Computed values

At the rev-vdW-DF2 level, Al(N(CH3)2)Cl2(ads) on Al3Ta(110) with outermost Al layer shows a shortest bond from adsorbate Al to surface Ta of 2.76 Å, a shortest bond from adsorbate Al to surface Al of 2.82 Å, a shortest bond from adsorbate N to surface Al of 2.02 Å, a shortest bond from adsorbate Cl to surface Al of 2.40 Å, a Al-N bond length within the adsorbate of 1.98 Å and a C-N bond length within the adsorbate of 1.48 Å.